Simulation summary

According to RPA@r2SCAN, alpha-trilithium nitride has a relative energy E_rel (reference: Pm-3m structure) of -8.98 meV/atom.